Computed values

## HoIrF7 [P21, no. 4]
DFT (r2SCAN) results
n-type DOS effective mass: 14 m₀
conduction-band effective DOS at room temperature: 1.4e+21 per cm³
energy distance to the next-lowest conduction band with the same spin orientation: 0.00 eV
energy separation to the opposite-spin conduction band minimum: 2.44 eV
m_h*: 31 m₀
m_dh*: 15 m₀

## C9H4Cl6O4 [P21, no. 4]
r²SCAN+rVV10 results
modulus of rigidity: 7.1 GPa
Young's modulus: 17.8 GPa
Poisson's ratio σ: 0.25
density: 1.94 g cm⁻³
bulk modulus of elasticity: 11.4 GPa
universal anisotropy index (5G_V/G_R + K_V/K_R − 6): 1.1